{"formula": "Sn₂Au₃Ag₃", "sg": "C2/m, no. 12", "xc": "r2SCAN", "Ag-4d N(E_F) per eV per Ag atom": 0.040, "Au-5d N(E_F) per eV per Au atom": 0.076, "Sn-5s N(E_F) per eV per Sn atom": 0.082, "Sn-5p N(E_F) per eV per Sn atom": 0.43}
{"formula": "SrPdBi2", "sg": "Cmcm", "xc": "r2SCAN+rVV10", "mean atoms-in-molecules (AIM) charge on Sr [e]": 1.43, "mean atoms-in-molecules (AIM) charge on Pd [e]": -0.69, "mean atoms-in-molecules (AIM) charge on Bi [e]": -0.37}
{"formula": "Li₂PdO₆H₆", "sg": "P-3, no. 147", "xc": "r2SCAN+rVV10", "formation energy [eV atom⁻¹]": -1.23}
{"formula": "IrY₆Si₂", "sg": "P-62m, no. 189", "xc": "r2SCAN", "absorption cross section per particle volume (C_abs/V) for a small sphere immersed in water, 400 to 700 nm [μm²/μm³]": 16, "absorption cross section per particle volume (C_abs/V) for a small sphere immersed in water, 700 to 1350 nm [μm²/μm³]": 7.0}